Calculations on orthorhombic ordered Ge0.0625Si0.9375 in Amm2 (+1.5% (010) biaxial strain) with r²SCAN yield a longest distance from Ge to its first shell of neighbours of 2.421 Å and a strain normal to the (010) plane of -0.651 %.
Calculations on monoclinic PtNi3Ge2Si2 in Pm (under uniaxial strain of -1% in the [010] direction) with GGA-PBEsol yield a longest distance from Ge to its first shell of neighbours of 2.877 Å and a mean transverse strain of 0.388 %.
With GGA-PBEsol, we obtain for GeSi3 in Pmn21 (-1.5% biaxial strain in the (010) plane) a longest distance from Ge to its first shell of neighbours of 2.392 Å and a strain normal to the (010) plane of 0.818 %.
Calculations on Ge2InSbTe5 in Cm (+4.5% biaxial strain in the (100) plane) with GGA-PBE yield a longest distance from Ge to its first shell of neighbours of 3.551 Å.
Calculations on SnSiGe2 in Pmm2 (at 4 GPa) with GGA-PBE yield a longest distance from Ge to its first shell of neighbours of 2.592 Å and a change in volume of -6.068 %.
Calculations on orthorhombic Co6GeSi5 in Pmm2 (under uniaxial strain of -0.75% in the [001] direction) with GGA-PBEsol yield a longest distance from Ge to its first shell of neighbours of 2.738 Å and a mean transverse strain of 0.201 %.
With GGA-PBEsol, we obtain for monoclinic ZrGeSi in C2/c (under uniaxial strain of -1.2% in the [001] direction) a longest distance from Ge to its first shell of neighbours of 3.438 Å and a mean transverse strain of 0.246 %.
With GGA-PBEsol, we obtain for orthorhombic ordered Ge0.5Si0.5O2 in Cmmm (-1.5% (001) biaxial strain) a longest distance from Ge to its first shell of neighbours of 1.889 Å and a strain normal to the (001) plane of 0.915 %.
With GGA-PBE, we obtain for Ge2SiN4 in Imma (-1% biaxial strain in the (001) plane) a longest distance from Ge to its first shell of neighbours of 2.013 Å and a strain normal to the (001) plane of 0.804 %.
With GGA-PBE, we obtain for orthorhombic Ge2N2O in Imm2 (under uniaxial strain of -3% in the [010] direction) a longest distance from Ge to its first shell of neighbours of 1.863 Å and a mean transverse strain of 0.520 %.
With GGA-PBEsol, we obtain for monoclinic W2MoGe2Si4 in Cm (under uniaxial strain of -3% in the [010] direction) a longest distance from Ge to its first shell of neighbours of 2.700 Å and a mean transverse strain of 0.670 %.
Calculations on monoclinic Ge2BiSb3Te8 in Pm (-1% (001) biaxial strain) with rev-vdW-DF2 yield a longest distance from Ge to its first shell of neighbours of 2.861 Å and a strain normal to the (001) plane of 1.149 %.
With GGA-PBE, we obtain for monoclinic PtNi3Ge4 in Pm (+1.5% (001) biaxial strain) a longest distance from Ge to its first shell of neighbours of 2.915 Å and a strain normal to the (001) plane of -1.695 %.
With GGA-PBEsol, we obtain for monoclinic ordered PtGe0.25Si0.75 in Pm (under uniaxial strain of +1% in the [100] direction) a longest distance from Ge to its first shell of neighbours of 2.921 Å and a mean transverse strain of -0.336 %.
Calculations on Si7Ge3Sn4 in Imm2 (+0.5% uniaxial strain along [010]) with r²SCAN yield a longest distance from Ge to its first shell of neighbours of 2.604 Å and a mean transverse strain of -0.116 %.
With GGA-PBEsol, we obtain for Sn4Ge3Si5 in Cm (+1% biaxial strain in the (100) plane) a longest distance from Ge to its first shell of neighbours of 2.677 Å and a strain normal to the (100) plane of -0.929 %.
With GGA-PBEsol, we obtain for monoclinic GeSiN2O in Cc (under uniaxial strain of -1% in the [010] direction) a longest distance from Ge to its first shell of neighbours of 1.829 Å and a mean transverse strain of 0.136 %.
With GGA-PBEsol, we obtain for GeSi7 in Amm2 (-0.5% uniaxial strain along [001]) a longest distance from Ge to its first shell of neighbours of 2.394 Å and a mean transverse strain of 0.143 %.
Calculations on SnGeSe4 in P2/m (+3% biaxial strain in the (100) plane) with PBE+D3(BJ) yield a longest distance from Ge to its first shell of neighbours of 2.645 Å and a strain normal to the (100) plane of -5.459 %.
Calculations on CoNi3Ge4 in Pm (-3.6% biaxial strain in the (001) plane) with GGA-PBEsol yield a longest distance from Ge to its first shell of neighbours of 2.739 Å and a strain normal to the (001) plane of 4.458 %.
With GGA-PBE, we obtain for monoclinic GeSi2N4 in Cc (-2% (001) biaxial strain) a longest distance from Ge to its first shell of neighbours of 1.844 Å and a strain normal to the (001) plane of 1.177 %.
With GGA-PBEsol, we obtain for monoclinic PtPdNi2Ge4 in Pm (+1.2% (001) biaxial strain) a longest distance from Ge to its first shell of neighbours of 2.947 Å and a strain normal to the (001) plane of -1.259 %.
With LDA, we obtain for orthorhombic ZrNbSiGe in Pmm2 (under 3 GPa) a longest distance from Ge to its first shell of neighbours of 3.273 Å and a change in volume of -2.033 %.
Calculations on monoclinic ordered CoGe0.25Si0.75 in P21 (under uniaxial strain of +1% in the [001] direction) with GGA-PBEsol yield a longest distance from Ge to its first shell of neighbours of 2.819 Å and a mean transverse strain of -0.276 %.